Task: estimate the r2SCAN+rVV10 shifted to the HSE06 gap result for orthorhombic AgHI2 in Pccm, No. 49.
Answer: long-wavelength refractive index 2.14, ion-clamped dielectric constant 4.59, refractive index n (λ = 589 nm) 2.23, optical anisotropy Δn in the long-wavelength limit 0.214, birefringence (λ = 589 nm) 0.248 and ν_d 17

Task: estimate the r2SCAN+U shifted to the HSE06 gap result for orthorhombic Ca2FeCrO5 in Pnma, No. 62.
Answer: long-wavelength refractive index 2.01, ion-clamped dielectric constant 4.03, refractive index n (λ = 589 nm) 2.07, optical anisotropy Δn in the long-wavelength limit 0.079, birefringence (λ = 589 nm) 0.104 and ν_d 22

Task: estimate the r2SCAN shifted to the HSE06 gap result for triclinic AgMnS2 in P-1, No. 2.
Answer: long-wavelength refractive index 3.34, ion-clamped dielectric constant 11.1, refractive index n (λ = 589 nm) 3.41, optical anisotropy Δn in the long-wavelength limit 0.581, birefringence (λ = 589 nm) 0.956 and direct absorption onset at α = 1 μm⁻¹ 1.49 eV

Task: estimate the r2SCAN shifted to the HSE06 gap + SOC result for monoclinic Tl2PbThS4 in P2/m, No. 10.
Answer: long-wavelength refractive index 2.89, ion-clamped dielectric constant 8.33, refractive index n (λ = 589 nm) 3.37, optical anisotropy Δn in the long-wavelength limit 0.036, birefringence (λ = 589 nm) 0.241 and direct absorption onset at α = 1 μm⁻¹ 1.93 eV

Q: What does r2SCAN+rVV10 shifted to the HSE06 gap give for triclinic C38H24Co2N6O10 in P-1, No. 2?
A: The long-wavelength refractive index is 1.83, the ion-clamped dielectric constant is 3.34, the refractive index n (λ = 589 nm) is 1.89, the optical anisotropy Δn in the long-wavelength limit is 0.468, the birefringence (λ = 589 nm) is 0.539 and the ν_d is 18.

Q: What does r2SCAN shifted to the HSE06 gap give for FrPd2O3 in R-3m?
A: The long-wavelength refractive index is 2.31, the ion-clamped dielectric constant is 5.36, the refractive index n (λ = 589 nm) is 2.58, the optical anisotropy Δn in the long-wavelength limit is 0.412, the birefringence (λ = 589 nm) is 0.599 and the direct absorption onset at α = 1 μm⁻¹ is 2.19 eV.

Q: What does r2SCAN+rVV10 shifted to the HSE06 gap give for monoclinic silver tellurite in C2/m, No. 12?
A: The long-wavelength refractive index is 2.06, the ion-clamped dielectric constant is 4.24, the refractive index n (λ = 589 nm) is 2.15, the optical anisotropy Δn in the long-wavelength limit is 0.045, the birefringence (λ = 589 nm) is 0.042 and the ν_d is 15.

Q: What does r2SCAN+rVV10 shifted to the HSE06 gap give for triclinic Tl4Sn5S12 in P-1, No. 2?
A: The long-wavelength refractive index is 2.70, the ion-clamped dielectric constant is 7.27, the refractive index n (λ = 589 nm) is 2.98, the optical anisotropy Δn in the long-wavelength limit is 0.074, the birefringence (λ = 589 nm) is 0.117 and the direct absorption onset at α = 1 μm⁻¹ is 2.38 eV.

Q: What does r2SCAN shifted to the HSE06 gap give for cubic Mg3Si6As8 in P4_332, No. 212?
A: The long-wavelength refractive index is 3.01, the ion-clamped dielectric constant is 9.05, the refractive index n (λ = 589 nm) is 3.44, the direct absorption onset at α = 1 μm⁻¹ is 2.37 eV, the calculated energy difference ΔE (absorption onset minus band gap) is 0.01 eV and the direct absorption onset at α = 10 μm⁻¹ is 2.57 eV.

Q: What does r2SCAN shifted to the HSE06 gap give for Tl2BaCr2O8 in R-3m?
A: The long-wavelength refractive index is 2.19, the ion-clamped dielectric constant is 4.81, the refractive index n (λ = 589 nm) is 2.30, the optical anisotropy Δn in the long-wavelength limit is 0.024, the birefringence (λ = 589 nm) is 0.043 and the ν_d is 14.

Task: estimate the r2SCAN shifted to the HSE06 gap result for orthorhombic ZnBeSe2 in Pmn2_1, No. 31.
Answer: long-wavelength refractive index 2.41, ion-clamped dielectric constant 5.79, refractive index n (λ = 589 nm) 2.51, optical anisotropy Δn in the long-wavelength limit 0.037, birefringence (λ = 589 nm) 0.042 and ν_d 18

Q: What does r2SCAN+rVV10 shifted to the HSE06 gap give for tetragonal Rb2InBr5 in I4mm, No. 107?
A: The long-wavelength refractive index is 1.75, the ion-clamped dielectric constant is 3.06, the refractive index n (λ = 589 nm) is 1.79, the optical anisotropy Δn in the long-wavelength limit is 0.064, the birefringence (λ = 589 nm) is 0.077 and the ν_d is 22.

Q: What does r2SCAN+rVV10 shifted to the HSE06 gap give for rhombohedral strontium selenide in R3m, No. 160?
A: The long-wavelength refractive index is 2.19, the ion-clamped dielectric constant is 4.81, the refractive index n (λ = 589 nm) is 2.31, the optical anisotropy Δn in the long-wavelength limit is 0.065, the birefringence (λ = 589 nm) is 0.083 and the ν_d is 14.
In experiments on SrSe (Fm-3m), the refractive index is 2.22 (at 589 nm). In experiments on SrSe (rock-salt, Fm-3m), the electronic permittivity is 4.9.

Q: What does r2SCAN+rVV10 shifted to the HSE06 gap give for triclinic C12H12AgN3O3S in P-1, No. 2?
A: The long-wavelength refractive index is 1.79, the ion-clamped dielectric constant is 3.21, the refractive index n (λ = 589 nm) is 1.83, the optical anisotropy Δn in the long-wavelength limit is 0.141, the birefringence (λ = 589 nm) is 0.156 and the ν_d is 27.

Task: estimate the r2SCAN shifted to the HSE06 gap result for triclinic SrCuMg(PO4)2 in P-1, No. 2.
Answer: long-wavelength refractive index 1.66, ion-clamped dielectric constant 2.74, refractive index n (λ = 589 nm) 1.67, optical anisotropy Δn in the long-wavelength limit 0.057, birefringence (λ = 589 nm) 0.064 and ν_d 61

Task: estimate the r2SCAN shifted to the HSE06 gap result for GdHO in F-43m.
Answer: long-wavelength refractive index 2.09, ion-clamped dielectric constant 4.37, refractive index n (λ = 589 nm) 2.14, ν_d 28, direct absorption onset at α = 1 μm⁻¹ 4.88 eV and calculated energy difference ΔE (absorption onset minus band gap) 0.19 eV